Calculated properties

According to a mean-field microkinetic model on r²SCAN+rVV10//rev-vdW-DF2 (worse than guessing on published processes), thermal ALD of CuAl on Al/Cu-terminated η2-CuAl(001) (axes b < c < a) from Cu(P(CH3)3)Cp, then AlI3, then H2 (doses: 10 Pa for 2 s then 100 Pa for 10 s then 100 Pa for 10 s, with 5 s purges) (remark: this model missed its lab check; the precursor already loosens a ligand as it lands; the model has no sink for the precursor's carbon, so any that stays limits growth; no growth of CuAl; that may be false, as this functional puts deposition too far uphill; not yet steady; a gap in growth may be false, as a full layer can jam in the model) has a net Al growth per cycle (200 °C) of 0.00 atoms/nm² and a net Cu growth per cycle (200 °C) of 0.050 atoms/nm².
At the level of a mean-field microkinetic model on optB88-vdW//rev-vdW-DF2 (worse than guessing on published processes), thermal ALD of CuAl2 on Al/Cu-terminated θ-CuAl2(101) from [CuI]3, then Al(CH3)2Cl, then H2 (doses: 10 Pa for 2 s then 100 Pa for 10 s then 100 Pa for 10 s, with 5 s purges) (remark: this model missed its lab check; growth may be false or begin too cold, as the functionals may put it too far downhill; growth from the precursor alone may be false; saturation is unsure, as dense layers rebuild the surface; unlimited, CVD-like growth from an endless supply of gas, off the film's composition, with solid C favoured) shows a net Al growth per cycle (300 °C) of 0.26 atoms/nm², a net Cu growth per cycle (300 °C) of 530 atoms/nm², a net Al growth per cycle (400 °C) of 43 atoms/nm² and a net Cu growth per cycle (400 °C) of 5700 atoms/nm².